Calculated properties

## sinoite (Si2N2O), P-for-O substitution, with 25% phosphorus
PBEsol results
length of lattice vector a: 9.277 Å
lattice constant b: 5.499 Å
cell parameter along the c axis: 4.848 Å
doped-site bond distance d_avg, averaged over the 2 nearest neighbours: 2.202 Å
ΔV_atom/V_atom: 3.061 %

## Al4PAs2Sb (Cmmm)
LDA results
remark: doubtful: it includes the strain energy of another functional's geometry
formation energy per atom: -0.21 eV per atom

## orthorhombic HfSnGe2O8 (Cmm2, No. 35), neutral O vacancy defect (site 4 of 4), relative to the pure elements, supercell of 24 atoms
revTPSS results
remark: doubtful: it includes the strain energy of another functional's geometry
E_form: 4.16 eV

## trigonal Pt6SeS5Te6 (P31m, No. 157)
PBE+D3(BJ) results
density of states within about 0.4 eV of the Fermi energy: 0.390 states/eV per atom
mixing energy relative to PtSTe and PtSeTe in the P-3m1 structure: 1.540 meV atom⁻¹

## CdO (F-43m), (110) surface, 10.7 Å film
LDA results
electron affinity χ: 5.73 eV

## tetragonal Cd2SeS (P-4m2, No. 115)
PBEsol+D3(BJ) results
maximum zone-centre vibrational frequency of the computational cell: 286.2 cm⁻¹
mixing energy relative to CdSe and CdS in the F-43m structure: 5.167 meV atom⁻¹

## rhombohedral AgSnSe2 (R-3m, No. 166), Sb-for-Sn substitution, site fraction 1/7
PBEsol results
energy of substitution: 0.43 eV

## CoFe (P-6m2), (11-20) surface, 7.5 Å film
PBEsol results
remark: not the ground state; doubtful
spin polarisation of the electronic states near the Fermi level: -71.81 %